crystal, symmetry, theory, unit cell dimension a [Å], lab value
Ti2Co, Fd-3m, r2SCAN, 11.16, a = 11.28 Å (E9_3)